First-principles data

formula & space group & functional & result \\
\hline
Mg$_2$RhIrO$_8$ (magnesium rhodium iridium oxide) & Cmmm & DFT (r2SCAN) & T$_C$ 18 K; mean-field ordering temperature 22 K; asymptotic Curie temperature 22 K; spin wave (SW) bandwidth W$_{SW}$ 12 meV; spin stiffness D 45 meV Å²; micromagnetic exchange constant 0.28 pJ/m \\
ScMg$_2$Co intermetallic & P4mm & DFT (r2SCAN) & T$_C$ 331 K; mean-field ordering temperature 461 K; asymptotic Curie temperature 461 K; spin wave (SW) bandwidth W$_{SW}$ 360 meV \\
Zr$_2$Mn$_3$ intermetallic & Fdd2 & DFT (r2SCAN) & T$_C$ 730 K; mean-field ordering temperature 926 K; asymptotic Curie temperature 872 K; spin wave (SW) bandwidth W$_{SW}$ 284 meV; spin stiffness D 477 meV Å²; micromagnetic exchange constant 17 pJ/m \\
La4SnSbN & Cmcm & DFT (r2SCAN) & T$_C$ 167 K; mean-field ordering temperature 282 K; asymptotic Curie temperature 282 K; spin wave (SW) bandwidth W$_{SW}$ 211 meV \\
Nb$_{14}$FeIr intermetallic & P4/mmm & DFT (r2SCAN) & T$_C$ 237 K; mean-field ordering temperature 310 K; asymptotic Curie temperature 310 K; spin wave (SW) bandwidth W$_{SW}$ 142 meV \\
NaEuCoH$_6$ (sodium europium cobalt hydride) & F$\bar{4}$3m & r2SCAN+U & T$_C$ 2.4 K; mean-field ordering temperature 3.1 K; asymptotic Curie temperature 3.1 K; spin wave (SW) bandwidth W$_{SW}$ 0.31 meV; spin stiffness D 0.93 meV Å²; micromagnetic exchange constant 0.03 pJ/m \\
CoO$_6$RhTe & P$\bar{3}$1c & DFT (r2SCAN) & T$_C$ 45 K; mean-field ordering temperature 58 K; asymptotic Curie temperature 58 K; spin wave (SW) bandwidth W$_{SW}$ 13 meV; spin stiffness D 50 meV Å²; micromagnetic exchange constant 0.81 pJ/m \\
MnRhSnO$_6$ (manganese rhodium tin oxide) & P4$_2$nm & DFT (r2SCAN) & T$_C$ 99 K; mean-field ordering temperature 176 K; spin wave (SW) bandwidth W$_{SW}$ 100 meV; spin stiffness D 167 meV Å²; micromagnetic exchange constant 1.4 pJ/m \\